formula	space group	system	functional	remark	result
NbOBrI	No. 5	isolated sheet, 2-layer	DFT (PBE)	-	theoretical bandgap energy 0.75 eV
Pt2Al3(10-10)	No. 164	7.3 Å thick layer	vdW-DF-cx	doubtful: it includes the strain energy of another functional's geometry	surface energy per unit area 2.25 J/m^2
Co2NiSi6(100)	No. 139	3.8 Å thick layer	DFT-LDA	-	density of states within about 0.2 eV of the Fermi energy 0.534 states/eV per atom
YScAl2N4	R-3m	-	MACE-MPA-0+D3(BJ) (machine-learned potential)	-	C44 134.6 GPa